Calculated properties

Q: What does DFT-PBEsol give for Hf-substituted perovskite SrZrO3 (4 Hf on Zr sites per 8 formula units) (one SQS supercell relaxed to zero stress, P-1 symmetry) (remark: not checked against measurements)?
A: The frequency of the lowest optical mode at Γ in the 40-atom cell without LO-TO splitting is 67 cm^-1 and the highest zone-centre optical phonon frequency in the 40-atom cell without LO-TO splitting is 794 cm^-1.

Q: What does DFT-PBEsol give for perovskite SrZrO3 with 1 In and 1 Ta both substituting for Zr per 8 formula units (most stable configuration found, cell and ions fully relaxed, P-1 symmetry) (remark: not checked against measurements)?
A: The frequency of the lowest optical mode at Γ in the 40-atom cell without LO-TO splitting is 66 cm^-1 and the highest zone-centre optical phonon frequency in the 40-atom cell without LO-TO splitting is 789 cm^-1.

Q: What does DFT-PBEsol give for perovskite CaTiO3 with 4 Ca replaced by Na and 4 Ti by Ta in a supercell of 8 formula units (one SQS realization, zero-stress geometry, s.g. P1) (remark: not checked against measurements)?
A: The frequency of the lowest optical mode at Γ in the 40-atom cell without LO-TO splitting is 56 cm^-1 and the highest zone-centre optical phonon frequency in the 40-atom cell without LO-TO splitting is 895 cm^-1.